Ga2Al2B2Sb3P3 (C2) | DFT-r2SCAN | energy of formation: -0.09 eV per atom